Calculated properties

## thermal-mode ALD of CoSi2, step 1 Co(CH2CHCH2)(CO)3, step 2 Si3H8, on the CoSi2(110) growth surface with both Co and Si in the terminating layer, doses: 10 Pa for 2 s then 100 Pa for 10 s, with 5 s purges
a mean-field microkinetic model on RPBE//rev-vdW-DF2 (worse than guessing on published processes) results
remark: this model missed its lab check; the model has no sink for the precursor's carbon, so any that stays limits growth; no growth of CoSi2; that may be false, as this functional puts deposition too far uphill
net number of Co atoms deposited per unit area per cycle at 200 °C: 0.00 atoms/nm²
net number of Si atoms deposited per unit area per cycle at 200 °C: 0.00 atoms/nm²
net number of Co atoms deposited per unit area per cycle at 300 °C: 0.00 atoms/nm²
net number of Si atoms deposited per unit area per cycle at 300 °C: 0.00 atoms/nm²
net number of Co atoms deposited per unit area per cycle at 400 °C: 0.00 atoms/nm²
net number of Si atoms deposited per unit area per cycle at 400 °C: 0.0084 atoms/nm²